Task: estimate the r2SCAN result for the neutral point defect Va_Pt in L12 CdPt3 (32-atom cell).
Answer: density of states within about 0.4 eV of the Fermi level 0.782 states/eV per atom